- bare ruthenium(0001), reaction TiBr4 → TiBr3* + Br* at a full inhibitor layer of (dimethylamino)trimethylsilane (bound by SiMe3(NMe2) → SiC5H14N* + ½ H2; 1.9 per nm²), 1.57 nm² periodic slab model: r²SCAN+rVV10 (remark: the inhibitors move aside, over an unknown barrier) Bader charge of the reacting Ti atom at the transition state 1.59 e, Bader charge of the reacting Br atom at the transition state -0.44 e